Within r²SCAN+U, Cu3Co(OH)6Cl2 (C2/m, No. 12) is found to have a volume per atom of 10.5 Å3/atom. Within r2SCAN, BeAl2S4 (I-4, No. 82) is found to have a volume per atom of 19.1 Å3/atom. Cs3TlU2Te6 (C2/m, No. 12) was studied in r²SCAN+rVV10, where its volume per atom equals 41.2 Å3/atom. Ba2AuZnSn2 (P-6m2, No. 187) was studied in r2SCAN, where its volume per atom equals 32.1 Å3/atom. La2AuS4 (P2_1/c, No. 14) was studied in r2SCAN, where its volume per atom equals 23.2 Å3/atom. Within r2SCAN, Nb6SbTe (Pm-3, No. 200) is found to have a volume per atom of 18.3 Å3/atom. Within r2SCAN, LiSc2TaN4 (Fmm2, No. 42) is found to have a volume per atom of 10.8 Å3/atom. Within r2SCAN, Na4Pa3UN8 (R-3m, No. 166) is found to have a volume per atom of 15.4 Å3/atom. Within r2SCAN, LaY4Ag (P4/mmm, No. 123) is found to have a volume per atom of 30.7 Å3/atom. Within r2SCAN, La12Ag5In (Immm) is found to have a volume per atom of 32.1 Å3/atom. Dy4Co3Ga16 (P4/mmm, No. 123) was studied in r2SCAN, where its volume per atom equals 17.0 Å3/atom. Within r2SCAN, HfFeZn2 (Cmcm) is found to have a volume per atom of 15.4 Å3/atom.